First-principles data

Cd4MnSe2Te3 (Imm2) by DFT (r2SCAN) (remark: not the ground state) => CBM effective mass 0.09 m₀
Bi3SbS4Te2 (Pm) by optB86b-vdW (remark: doubtful) => CBM effective mass 0.17 m₀
KScTi2O6 (Imm2) by DFT (r2SCAN) (remark: doubtful) => CBM effective mass 1.40 m₀
AgCuIn2Te4 (I-42m) by DFT (r2SCAN) (remark: doubtful: the gap is so narrow that the bands may be inverted) => CBM effective mass 0.03 m₀
Be5Se2Te3 (I-4m2) by DFT-PBEsol => CBM effective mass 0.40 m₀
MgGa4P4S (R3m) by hybrid DFT (HSE06) (remark: doubtful) => CBM effective mass 0.35 m₀
Cs3KAuI2Cl (Pm) by r2SCAN+D4 => CBM effective mass 0.68 m₀
Ba2Ag2Bi2Se5S (Pm) by DFT-PBEsol => CBM effective mass 0.29 m₀
RbNa2BN2 (I4/mmm) by WC => CBM effective mass 0.39 m₀
MgCdHgZnTe4 (Pm) by DFT (r2SCAN) => CBM effective mass 0.10 m₀
Zn5NiO6 (C2/m) by hybrid DFT (HSE06) => CBM effective mass 0.24 m₀
BiSb5O8S (P1) by DFT-PBEsol => CBM effective mass 0.66 m₀
Ba2CaTe3 (P-3m1) by DFT (LDA) => CBM effective mass 0.33 m₀
BaCaSbBr (R-3m) by DFT (r2SCAN) => CBM effective mass 0.68 m₀
Na2GeBr2Cl2 (Cmmm) by HISS => CBM effective mass 0.53 m₀
SnGeSi4 (Cm) by DFT-PBEsol (remark: doubtful: the gap is so narrow that the bands may be inverted) => CBM effective mass 0.26 m₀
MgZrIrIn (F-43m) by TM => CBM effective mass 1.06 m₀
Mg2SiGeP3Bi (P1) by DFT (r2SCAN) => CBM effective mass 0.30 m₀
RbKBaSrCl6 (R3) by LAK => CBM effective mass 0.48 m₀
K2NaLiZn2O4 (Cm) by DFT (r2SCAN) => CBM effective mass 0.36 m₀
Na2Ga2S2TeSe (Pm) by DFT-PBEsol => CBM effective mass 0.67 m₀
NaMgIrH6 (F-43m) by SCAN => CBM effective mass 0.50 m₀
ordered Rb0.5Li0.5Br (Immm) by vdW-DF2 => CBM effective mass 0.37 m₀
RbCdSbBr3Cl3 (P1) by optB88-vdW (remark: doubtful) => CBM effective mass 1.10 m₀
HfVI6 (P-31m) by DFT (r2SCAN) (remark: not the ground state) => CBM effective mass 0.79 m₀
BaZrAsPO8 (Cm) by rev-vdW-DF2 (remark: doubtful) => CBM effective mass 1.72 m₀
Sr2PbO4 (I4/mmm) by DFT-PBEsol => CBM effective mass 0.40 m₀
Zn4SeS2Te (I-4) by DFT-PBEsol => CBM effective mass 0.12 m₀
Li2BaO2 (P-3m1) by DFT (LDA) => CBM effective mass 0.75 m₀
AgCuGa2S2Te2 (C2) by optPBE-vdW (remark: doubtful: the gap is so narrow that the bands may be inverted) => CBM effective mass 0.05 m₀
RbIrS2 (R-3m) by DFT (LDA) => CBM effective mass 0.34 m₀
Ga2AlBN4 (P-42m) by DFT (r2SCAN) => CBM effective mass 0.29 m₀